Calculated properties

* unsupported (011) nanosheet comprising 5 cationic layers of antipolar Pbca-HfO2, indexed on a 10.0 × 5.2 × 5.0 Å cell, bare: r²SCAN on r²SCAN+rVV10 geometries (remark: not checked against measurements) E(parent bulk) − E(monoclinic P21/c bulk) 44.1 meV per cation
* a free-standing (110) film of 6 cation layers cut from tetragonal (P42/nmc) ZrO2, indexed on a 3.6 × 3.6 × 5.2 Å cell, with 1 × (3 O replaced by 2 N) on each face per 26 Å² cell: r²SCAN on r²SCAN+rVV10 geometries (remark: not checked against measurements) E(parent bulk) − E(monoclinic P21/c bulk) 79.8 meV per cation